Calculated properties

We ran GGA-PBEsol on TaNbC2 (space group P4/mmm) (on the lattice of TaNbN2) (remark: doubtful) and found that its electronic DOS in a window of about ±0.2 eV centered on the Fermi energy is 0.325 states/eV per atom.
We ran LDA on rhombohedral ScB4P5 (space group R3m) and found that its electronic DOS in a window of about ±0.2 eV centered on the Fermi energy is 0.340 states/eV per atom.
When hexagonal CaPbP (space group P-6m2) is calculated with GGA-PBEsol, the electronic DOS in a window of about ±0.2 eV centered on the Fermi energy is 0.424 states/eV per atom, the mean Fermi velocity ⟨vF⟩ is 6.250 10⁵ m/s, the stiffness matrix element C11 is 49.55 GPa, the stiffness matrix element C12 is 117.5 GPa, the stiffness matrix element C13 is 10.94 GPa and the stiffness matrix element C33 is 61.54 GPa.
When tetragonal KGaO2 (space group P4/mmm) is calculated with rev-vdW-DF2, the electronic DOS in a window of about ±0.2 eV centered on the Fermi energy is 0.155 states/eV per atom and the mean Fermi velocity ⟨vF⟩ is 3.000 10⁵ m/s.